{"compound": "α-cristobalite SiO2(101) with 4.9 single silanols per nm²", "system": "O atom (in C4H10AlO; bonded to C and Al; accepting an H bond from O) of the adsorbed product of the step O-H* + AlMe2(OiPr) → O-AlMe(OiPr)* + CH4, coverage 0.61 per nm²", "method": "r2SCAN ΔSCF on r2SCAN+rVV10 geometries", "remark": "not checked against measurements; the product may have lower forms", "core-level O 1s binding-energy shift (relative to O bonded to C and Al in gaseous AlMe2(OiPr)) [eV]": -0.06, "initial-state part of the O 1s shift (relative to O bonded to C and Al in gaseous AlMe2(OiPr)) [eV]": 0.55, "final-state (screening) part of the O 1s shift (relative to O bonded to C and Al in gaseous AlMe2(OiPr)) [eV]": -0.61}
{"compound": "amorphous Ga-Zn oxide (Ga:Zn = 5:1)", "system": "O atom (of a hydroxyl; neighbours Ga at 1.86 Å (which has 4 O), Zn at 2.15 Å (4 O); H at 0.972 Å; 0.97 Å from the defect) at interstitial H (charge -1; as a hydroxyl; nearest metals Ga at 2.3 Å, Zn at 2.8 Å, Ga at 3.0 Å, Ga at 3.1 Å and Ga at 3.1 Å)", "method": "LAK ΔSCF on r2SCAN geometries", "remark": "a learned potential made the glass; metals trap two of the electrons, and in HSE06 such forms are almost never as stable as charge +1; without the cell's charged background, about 0.2 eV higher per unit of positive charge", "core-level O 1s binding-energy shift (relative to its element's mean in the defect-free film) [eV]": 0.75}
{"compound": "amorphous In2O3", "system": "O atom (neighbours In at 2.12 Å (which has 5 O), In at 2.15 Å (6 O), In at 2.19 Å (5 O), In at 2.20 Å (5 O)), defect-free, quenched sample 4", "method": "HSE06 ΔSCF on r2SCAN geometries", "remark": "not checked against measurements; a learned potential made the glass", "core-level O 1s binding-energy shift (relative to its element's mean in the defect-free film) [eV]": 0.53}
{"compound": "amorphous InGaZnO4 quenched at 3 K/ps", "system": "O atom (neighbours Zn at 1.97 Å (which has 4 O), Zn at 2.13 Å (5 O), In at 2.18 Å (6 O), In at 2.21 Å (5 O)), defect-free, quenched sample 8", "method": "HSE06 ΔSCF on r2SCAN geometries", "remark": "not checked against measurements; a learned potential made the glass", "core-level O 1s binding-energy shift (relative to its element's mean in the defect-free film) [eV]": 0.14}
{"compound": "wurtzite ZnO", "space_group": "P63mc", "system": "interstitial Li, charge +1, atom: O with 1 Li at 1.92 Å and 4 Zn at 2.01 to 2.05 Å, 1.9 Å from the defect", "method": "r2SCAN ΔSCF", "remark": "such values missed their lab check", "core-level O 1s binding-energy shift (relative to the perfect crystal) [eV]": 0.58, "initial-state part of the O 1s shift (relative to the perfect crystal) [eV]": 0.60, "final-state (screening) part of the O 1s shift (relative to the perfect crystal) [eV]": -0.02}
{"compound": "bare (001) surface of C54-TiSi2", "system": "O atom (in ClMoO2; bonded to Mo, and to Ti of the surface) of reacted MoO2Cl2 (split into ClMoO2 (on Si and Ti) and Cl (on Ti)), coverage 0.64 per nm²", "method": "PBEsol ΔSCF on r2SCAN+rVV10 geometries", "remark": "not checked against measurements; the thin slab distorts; the surface is metastable, as it has a lower form; other products may be lower", "core-level O 1s binding-energy shift (relative to O bonded to Mo in gaseous MoO2Cl2, after adding the adsorbate-free surface's work function) [eV]": -4.38}
{"compound": "clean (010) face of orthorhombic NiSi (Pnma, shortest axis b)", "system": "O atom (bonded to C, and to Si of the surface; accepting an H bond from O) of intact adsorbed hexafluoroacetylacetone (enol), coverage 0.89 per nm²", "method": "PBEsol ΔSCF on r2SCAN+rVV10 geometries", "remark": "not checked against measurements; the thin slab distorts; the surface is metastable, as it has a lower form", "core-level O 1s binding-energy shift (relative to O bonded to C in gaseous Hhfac, after adding the adsorbate-free surface's work function) [eV]": -1.79}
{"compound": "metal-insulator-metal stack (amorphous ZrO2, TiN(001) electrodes, O excess of 5.2 atoms/nm²)", "system": "O atom (bonded to 2 Ti at 1.88 to 2.13 Å and 2 Zr at 2.31 to 2.68 Å; 1.8 Å into the amorphous ZrO2 from the electrode's outer plane) in a stack", "method": "r2SCAN ΔSCF", "remark": "atoms' shifts narrowly missed their lab check; one small model of the interface; the shift's zero is unsure by a few tenths of an eV", "core-level O 1s binding-energy shift (relative to the mean line 3 to 5.5 Å from the metal in the amorphous ZrO2) [eV]": -0.66}
{"compound": "hydroxylated (001) surface of monoclinic HfO2 with 7.6 bridging OH groups per nm²", "system": "O atom (in C5H7O2; bonded to C, and to Hf of the surface) of reacted acetylacetone (enol) (split into C5H7O2 (on Hf) and H (on O)), coverage 0.95 per nm²", "method": "PBEsol ΔSCF on r2SCAN+rVV10 geometries", "remark": "not checked against measurements; other products may be lower", "core-level O 1s binding-energy shift (relative to O bonded to C in gaseous Hacac) [eV]": -0.86}
{"compound": "amorphous Al2O3 film on amorphous InGaZnO4", "system": "O atom (bonded to 1 Ga at 1.88 Å, 2 Zn at 2.04 to 2.06 Å and 1 In at 2.32 Å; 6.6 Å into the amorphous InGaZnO4 from the interface) in a stack", "method": "HSE06 ΔSCF", "remark": "atoms' shifts narrowly missed their lab check; one small model of the interface", "core-level O 1s binding-energy shift (relative to the mean line inside the amorphous InGaZnO4) [eV]": 0.48}
{"compound": "bare (111)-oriented rhodium surface", "system": "O atom (bonded to 3 Rh of the surface) of reacted H2O2 (split into O (on Rh) and H2O (on Rh)), coverage 1.01 per nm²", "method": "PBEsol ΔSCF on r2SCAN+rVV10 geometries", "remark": "not checked against measurements; other products may be lower", "core-level O 1s binding-energy shift (relative to O bonded to H and O in gaseous H2O2, after adding the adsorbate-free surface's work function) [eV]": -5.31}
{"compound": "amorphous mixed oxide of indium, gallium and zinc in the atomic proportions 5:1:6", "system": "O atom (of a hydroxyl; neighbours Zn at 1.94 Å (which has 4 O), Zn at 2.22 Å (5 O), In at 2.26 Å (6 O); H at 0.991 Å; 0.99 Å from the defect) at interstitial H (charge +1; as a hydroxyl; nearest metals Zn at 2.2 Å, Zn at 2.3 Å, Zn at 2.4 Å, In at 2.8 Å and In at 2.9 Å)", "method": "LAK ΔSCF on r2SCAN geometries", "remark": "a learned potential made the glass; without the cell's charged background, about 0.2 eV higher per unit of positive charge", "core-level O 1s binding-energy shift (relative to its element's mean in the defect-free film) [eV]": 1.48}